Simulation summary

We ran r²SCAN on Li_{i} in Mg3MoO6 (R3) and found that its binding energy of one added Li atom is 1.04 eV, its voltage for one added Li atom is 1.04 V, its volume that one added Li atom takes up is 4.6 Å³ and its change of the cell's net moment with one Li atom added is 1 μB.

We ran r²SCAN on Li_{i} in O4SiTi (F-43m) and found that its binding energy of one added Li atom is 0.62 eV, its voltage for one added Li atom is 0.62 V, its volume that one added Li atom takes up is -106.1 Å³ and its change of the cell's net moment with one Li atom added is 1 μB.

When Li_{i} in LiO2Ta (P6_3/mmc) is calculated with r²SCAN (remark: may include the filling of a band), the binding energy of one added Li atom is -2.99 eV and the voltage for one added Li atom is -2.99 V.

We ran r²SCAN on Li_{i} in LaPd2Pt3 (P6/mmm) and found that its binding energy of one added Li atom is 0.06 eV, its voltage for one added Li atom is 0.06 V, its volume that one added Li atom takes up is 6.7 Å³ and its change of the cell's net moment with one Li atom added is 0.00 μB.

When interstitial Li in In3Te4 (R-3m) is calculated with r2SCAN+rVV10, the binding energy of one added Li atom is 1.53 eV, the voltage for one added Li atom is 1.53 V, the volume that one added Li atom takes up is 12.0 Å³ and the change of the cell's net moment with one Li atom added is 0.00 μB.

When Li_{i} in monoclinic O2Zr (P2_1/c) is calculated with r²SCAN (remark: may include the filling of a band), the binding energy of one added Li atom is -0.89 eV and the voltage for one added Li atom is -0.89 V.

We ran r2SCAN+rVV10 on Li_{i} in CdGe2Na2Se6 (Cc) (remark: may include the filling of a band) and found that its binding energy of one added Li atom is 0.77 eV and its voltage for one added Li atom is 0.77 V.

We ran r²SCAN on Li_{i} in Ge2NbTi2 (P4/mbm) and found that its binding energy of one added Li atom is -2.00 eV, its voltage for one added Li atom is -2.00 V, its volume that one added Li atom takes up is 13.5 Å³ and its change of the cell's net moment with one Li atom added is 0.00 μB.

When Li_{i} in α-Al2O3 is calculated with r²SCAN (remark: may include the filling of a band), the binding energy of one added Li atom is -4.24 eV and the voltage for one added Li atom is -4.24 V.

We ran r²SCAN on interstitial Li in SrNb8O14 (Pbam) (remark: may include the filling of a band) and found that its binding energy of one added Li atom is 1.49 eV and its voltage for one added Li atom is 1.49 V.

When Li_{i} in Hg2P4SiSn (I-4) is calculated with r²SCAN (remark: sensitive to the k-mesh, may include the filling of a band), the binding energy of one added Li atom is -0.01 eV and the voltage for one added Li atom is -0.01 V.

When interstitial Li in Cd5Te4Se (P3m1) is calculated with r2SCAN+rVV10 (remark: may include the filling of a band), the binding energy of one added Li atom is 0.30 eV and the voltage for one added Li atom is 0.30 V.

We ran r²SCAN on Li_{i} in MgO4Ru (P2/c) and found that its binding energy of one added Li atom is 3.25 eV, its voltage for one added Li atom is 3.25 V, its volume that one added Li atom takes up is 4.0 Å³ and its change of the cell's net moment with one Li atom added is 1 μB.

When Li_{i} in N5Ti4 (I4/m) is calculated with r²SCAN, the binding energy of one added Li atom is 2.46 eV, the voltage for one added Li atom is 2.46 V, the volume that one added Li atom takes up is 0.6 Å³ and the change of the cell's net moment with one Li atom added is 0.00 μB.

When Li_{i} in As3In4P (P-43m) is calculated with r2SCAN+rVV10 (remark: may include the filling of a band), the binding energy of one added Li atom is 0.13 eV and the voltage for one added Li atom is 0.13 V.

When Li_{i} in Fe4Ge8HoO28Y3 (P1) is calculated with r2SCAN+U (remark: 4f moments left out), the binding energy of one added Li atom is 1.60 eV, the voltage for one added Li atom is 1.60 V, the volume that one added Li atom takes up is 12.9 Å³ and the change of the cell's net moment with one Li atom added is 1 μB.